[r2SCAN+rVV10] (2×1)-reconstructed Si(100) surface with each dimer atom capped by a single H, etch step (*Si)2(*SiH)SiBr + HBr(g) → (*Si)2SiBr2 + *SiH2 (HBr breaking the Si-Si dimer bond), simulation cell of 1.18 nm² (remark: its k-points omit Γ, so the gap may be too wide): highest occupied level of the slab (before the step, relative to vacuum) = -5.45 eV, lowest unoccupied level of the slab (before the step, relative to vacuum) = -3.78 eV, highest occupied level of the slab (after the step, with any gaseous product gone, relative to vacuum) = -5.41 eV, lowest unoccupied level of the slab (after the step, with any gaseous product gone, relative to vacuum) = -3.68 eV